According to r2SCAN+rVV10//rev-vdW-DF2, Al(C2H5)3 on Al/Ni-terminated NiAl(110) + 1.2 iPr-dad/nm² precoverage (1.64 nm² cell, iPr-dad: 1,4-diisopropyl-1,4-diazabutadiene) (remark: the same calculation in rev-vdW-DF2 missed its lab check on clean surfaces; the clean surface's cell may differ in width) has a shift in adsorption energy vs. the clean surface (positive if weaker) of -0.10 eV. According to r2SCAN+rVV10//rev-vdW-DF2, SiH3Cl adsorbed on silicon-terminated PtSi(011) (lattice axes b < a < c) with a precoverage of 17.7 Pt per nm² (slab area 1.58 × 10⁻¹⁴ cm² per cell) (remark: the same calculation in rev-vdW-DF2 missed its lab check on clean surfaces; an adsorbed state may be short-lived; it may split as it lands; it binds differently on the clean surface) has a shift in adsorption energy vs. the clean surface (positive if weaker) of -0.33 eV. At the RPBE//rev-vdW-DF2 level, SiH3 at the Si-terminated (111) surface of CoSi2 precovered by 0.7 iPr-dad per nm² (1.49 nm² cell, iPr-dad: 1,4-diisopropyl-1,4-diazabutadiene) (remark: the same calculation in rev-vdW-DF2 missed its lab check on clean surfaces; the clean surface's cell may differ in width) shows a shift in adsorption energy vs. the clean surface (positive if weaker) of -0.03 eV. At the r2SCAN+rVV10//rev-vdW-DF2 level, CH2OH* on Ru(10-15) at an EtCp precoverage of 1.8 nm⁻² (slab area 1.69 × 10⁻¹⁴ cm² per cell) (remark: the same calculation in rev-vdW-DF2 missed its lab check on clean surfaces; the clean surface's cell may differ in width) shows a shift in adsorption energy vs. the clean surface (positive if weaker) of 0.36 eV. According to RPBE//rev-vdW-DF2, CH3OH(ad) on a Rh(211) slab preloaded with 1.7 acac ligands per nm² (1.78 nm² cell, acac: acetylacetonate) (remark: the same calculation in rev-vdW-DF2 missed its lab check on clean surfaces; the clean surface's cell may differ in width) has a shift in adsorption energy vs. the clean surface (positive if weaker) of -0.16 eV. At the rev-vdW-DF2 level, SiH3SiH2SiH2 on N(CH3)2-covered, Si-terminated Mo3Si(110) (N(CH3)2 coverage 3.7 nm⁻²) (slab area 1.35 × 10⁻¹⁴ cm² per cell) (remark: this method missed its lab check on clean surfaces; the layer rearranges into a higher form than its reference, and a lower one may exist; an adsorbate has partly split; the search may have missed a lower arrangement of the layer) shows a shift in adsorption energy vs. the clean surface (positive if weaker) of 0.44 eV. According to rev-vdW-DF2, SiCl4 adsorbed on the Ni/Si-terminated (111) surface of NiSi precovered with Ni at 7.8 nm⁻² (slab area 1.16 × 10⁻¹⁴ cm² per cell) (remark: this method missed its lab check on clean surfaces; it binds differently on the clean surface) has a shift in adsorption energy vs. the clean surface (positive if weaker) of -0.46 eV. At the optB88-vdW//rev-vdW-DF2 level, MoCp(CO)2(NO) adsorbed on Mo(321) precovered with 10.8 H per nm² (slab area 1.67 × 10⁻¹⁴ cm² per cell) (remark: the same calculation in rev-vdW-DF2 missed its lab check on clean surfaces; an adsorbed state may be short-lived; it may split as it lands) shows a shift in adsorption energy vs. the clean surface (positive if weaker) of 1.67 eV. According to RPBE//rev-vdW-DF2, SiH3* on acac-precovered CoSi(100) (mixed Co–Si termination, 2.6 acac ligands/nm²) (1.56 nm² cell, acac: acetylacetonate) (remark: the same calculation in rev-vdW-DF2 missed its lab check on clean surfaces; the clean surface's cell may differ in width) has a shift in adsorption energy vs. the clean surface (positive if weaker) of 0.88 eV. According to RPBE//rev-vdW-DF2, SiH3N(CH3)2/C54-TiSi2(111) (Si termination, I precoverage 5.9 nm⁻²) (slab area 1.36 × 10⁻¹⁴ cm² per cell) (remark: the same calculation in rev-vdW-DF2 missed its lab check on clean surfaces; an adsorbed state may be short-lived; the layer has a lower arrangement that the search missed; it binds differently on the clean surface) has a shift in adsorption energy vs. the clean surface (positive if weaker) of 0.44 eV. At the optB88-vdW//rev-vdW-DF2 level, SiH4 on Si-terminated TaSi2(10-12) with 7.9 Br atoms per nm² preadsorbed (slab area 1.53 × 10⁻¹⁴ cm² per cell) (remark: the same calculation in rev-vdW-DF2 missed its lab check on clean surfaces; the surface itself rearranges; it may split as it lands; an adsorbed state may be short-lived; the layer has a lower arrangement that the search missed; may include a further rebuilding of the surface; the clean surface was searched harder than the layer; it binds differently on the clean surface) shows a shift in adsorption energy vs. the clean surface (positive if weaker) of 0.37 eV. According to rev-vdW-DF2, atomic Si on Ni2Si(100) (δ phase, axes b < a < c, Ni-terminated) precovered with 2.9 PF3 per square nanometre (slab area 1.05 × 10⁻¹⁴ cm² per cell) (remark: this method missed its lab check on clean surfaces; the surface itself rearranges) has a shift in adsorption energy vs. the clean surface (positive if weaker) of 0.13 eV. According to r2SCAN+rVV10//rev-vdW-DF2, AlH3(N(CH3)3) adsorbed on Al-terminated θ-CuAl2(001) precovered with 2.2 Me-amd per nm² (1.83 nm² cell, Me-amd: N,N'-dimethylacetamidinate) (remark: the same calculation in rev-vdW-DF2 missed its lab check on clean surfaces; the layer has a lower arrangement that the search missed; the clean surface's cell may differ in width) has a shift in adsorption energy vs. the clean surface (positive if weaker) of 0.72 eV. At the r2SCAN+rVV10//rev-vdW-DF2 level, AlH(CH3)2 on N(CH3)2-covered, Al-terminated Al3Ti(110) (N(CH3)2 coverage 3.6 nm⁻²) (slab area 1.4 × 10⁻¹⁴ cm² per cell) (remark: the same calculation in rev-vdW-DF2 missed its lab check on clean surfaces; the layer rearranges into a higher form than its reference, and a lower one may exist; an adsorbed state may be short-lived; it may split as it lands; it binds differently on the clean surface) shows a shift in adsorption energy vs. the clean surface (positive if weaker) of 0.43 eV. According to RPBE//rev-vdW-DF2, SiH3SiH2 adsorbed on Si-terminated IrSi(011) (axes b < a < c) precovered with 2.5 CH2CHCH2 per nm² (slab area 1.57 × 10⁻¹⁴ cm² per cell) (remark: the same calculation in rev-vdW-DF2 missed its lab check on clean surfaces; an adsorbate has partly split) has a shift in adsorption energy vs. the clean surface (positive if weaker) of 0.78 eV. At the RPBE//rev-vdW-DF2 level, NH2NH on Ir(111) at an initial Cp coverage of 1.9 nm⁻² (slab area 1.61 × 10⁻¹⁴ cm² per cell) (remark: the same calculation in rev-vdW-DF2 missed its lab check on clean surfaces; the layer has a lower arrangement that the search missed; the clean surface's cell may differ in width) shows a shift in adsorption energy vs. the clean surface (positive if weaker) of 0.56 eV. At the optB88-vdW//rev-vdW-DF2 level, atomic Cl adsorbed on Si-terminated tetragonal MoSi2(112) precovered with 3.6 (Cp) per nm² (slab area 1.65 × 10⁻¹⁴ cm² per cell) (remark: the same calculation in rev-vdW-DF2 missed its lab check on clean surfaces; the search may have missed a lower arrangement of the layer; the clean surface's cell may differ in width) shows a shift in adsorption energy vs. the clean surface (positive if weaker) of 0.32 eV. At the rev-vdW-DF2 level, AlH3(N(CH3)3) adsorbed on Al/Co-terminated CoAl(110) precovered with 3.3 PF3 per nm² (0.91 nm² cell) (remark: this method missed its lab check on clean surfaces; it may split as it lands) shows a shift in adsorption energy vs. the clean surface (positive if weaker) of 0.01 eV. At the rev-vdW-DF2 level, SiH4 adsorbed on Ru/Si-terminated CsCl-type RuSi(110) precovered with 6.2 CO per nm² (0.97 nm² cell) (remark: this method missed its lab check on clean surfaces; it may split as it lands; an adsorbed state may be short-lived) shows a shift in adsorption energy vs. the clean surface (positive if weaker) of 0.61 eV. According to r2SCAN+rVV10//rev-vdW-DF2, Al(CH3)2Cl on CH3O-covered, Al-terminated Al3Ta(110) (CH3O coverage 8.6 nm⁻²) (slab area 1.4 × 10⁻¹⁴ cm² per cell) (remark: the same calculation in rev-vdW-DF2 missed its lab check on clean surfaces; an adsorbed state may be short-lived; the layer has a lower arrangement that the search missed; it binds differently on the clean surface) has a shift in adsorption energy vs. the clean surface (positive if weaker) of 1.14 eV. At the rev-vdW-DF2 level, SiH2Cl2 on MnP-type RhSi(011) (axes b < a < c), Si termination, precovered with 8.8 Cl per nm² (slab area 1.58 × 10⁻¹⁴ cm² per cell) (remark: this method missed its lab check on clean surfaces; an adsorbed state may be short-lived) shows a shift in adsorption energy vs. the clean surface (positive if weaker) of 0.15 eV. At the RPBE//rev-vdW-DF2 level, Si3H8 on CH3O-covered, Si-terminated NbSi2(10-12) (CH3O coverage 7.8 nm⁻²) (slab area 1.53 × 10⁻¹⁴ cm² per cell) (remark: the same calculation in rev-vdW-DF2 missed its lab check on clean surfaces; the surface itself rearranges; an adsorbed state may be short-lived; it may split as it lands; it binds differently on the clean surface) shows a shift in adsorption energy vs. the clean surface (positive if weaker) of 0.37 eV. At the rev-vdW-DF2 level, SiHCl2 on N(CH3)2-precovered (4.0 nm⁻²) Si-terminated tetragonal WSi2(112) (slab area 1.24 × 10⁻¹⁴ cm² per cell) (remark: this method missed its lab check on clean surfaces; an adsorbed state may be short-lived) shows a shift in adsorption energy vs. the clean surface (positive if weaker) of 0.63 eV. At the rev-vdW-DF2 level, Al(CH3)3 adsorbed on aluminum-terminated RuAl(100) with a precoverage of 2.5 ethylcyclopentadienyl per nm² (slab area 1.61 × 10⁻¹⁴ cm² per cell) (remark: this method missed its lab check on clean surfaces; the clean surface's cell may differ in width; it binds differently on the clean surface) shows a shift in adsorption energy vs. the clean surface (positive if weaker) of 0.80 eV.